Computed values

Q: What does LDA give for (In, Gd)-codoped AlN in the rocksalt structure (12.5% and 12.5% of cation sites, respectively) (zero pressure, one Al<sub>36</sub>In<sub>6</sub>Gd<sub>6</sub>N<sub>48</sub> SQS) (remark: the same calculation in r2SCAN+rVV10 missed its lab check)?
A: The energy relative to the wurtzite phase is 352.9 meV per formula unit.

Task: estimate the rev-vdW-DF2 result for solid Fe(C11H19Si)2 (C11H19Si has SMILES CC(C)(C)[Si](C)(C)[c-]1cccc1) (molecular crystal, space group Pbcn, 4 formula units per primitive cell).
Answer: d<sub>avg</sub>(Fe–C) 2.037 Å, minimum intermolecular C–C distance 3.17 Å, minimum intermolecular H–H distance 2.15 Å and intermolecular d<sub>min</sub>(C···H) 2.84 Å

Task: estimate the r2SCAN result for a periodically ordered alloy containing 1 In_Ge per 16 Ge lattice sites in Ge (#227) (F-43m Ge<sub>15</sub>In cell, zero net charge, (111)[11-2] shear deformation with all other strains free to relax).
Answer: Ge–Ge distance for the most elongated Ge–Ge neighbor pair under 35% shear strain 2.553 Å

Q: What does HSE06 give for an O vacancy near the interface of amorphous La2O3 on amorphous HfO2 (2.3 Å into the amorphous La2O3 from interface 1, at a site bonded to 4 La) (remark: one site in one model; a metastable level; the glass itself may hold the carrier; includes a wider rearrangement of the stack; a lower structure may be missing; this method missed its lab check; includes rebonding)?
A: The unrelaxed trap level (+2 → +1, initial-state geometry) above the valence band top of amorphous La<sub>2</sub>O<sub>3</sub> is 4.76 eV, the lattice relaxation energy following the vertical +2 → +1 transition is 0.92 eV, the unrelaxed trap level (+1 → +2, initial-state geometry) above the valence band top of amorphous La<sub>2</sub>O<sub>3</sub> is 2.66 eV, the lattice relaxation energy following the vertical +1 → +2 transition is 1.18 eV and the mass-weighted structural difference between the equilibrium geometries in charge states +2 and +1 is 8.6 amu^½ Å.